Calculated properties

* Mg2PbH6 in P-31m: DFT-PBEsol formation energy 0.03 eV per atom